- Li$_{2}$CdSiO$_{4}$ (space group Pmn2$_{1}$, no. 31): DD-r²SCANH with spin-orbit coupling calculated band gap 6.36 eV
- CaAgBi (space group P63mc): a learned potential, Reuss's bound at 300 K, on a structure that the potential relaxed and DFT didn't Reuss bulk modulus at 300 K by a learned potential 47.2 GPa
- Y$_{2}$TeF$_{4}$ (space group R-3m, no. 166): r²SCAN net magnetic moment 0.00 μB/atom
- CuZn$_{2}$GaTe$_{4}$ (space group I-42m, no. 121): r²SCAN formation energy -0.45 eV/atom
- CsKTe$_{3}$ (space group Imm2, no. 44): HSE06 calculated band gap 1.30 eV
- SrPb$_{2}$Sn (space group P4/mmm, no. 123): r²SCAN share of sunlight that a flat surface absorbs 18 %, plasmonic quality −ε1/ε2 at 532 nm 1.91, reflectance at 532 nm 82 %, transmittance of daylight through a film 10 nm thick 22 %, contrast of the reflectance between polarisations at 532 nm 2 points
- PbSnS2 (space group Pmc21): r²SCAN net magnetic moment 0.00 μB/atom
- Li$_{3}$IrPd$_{2}$ (space group P-6m2, no. 187): r²SCAN volume 13.5 Å³/atom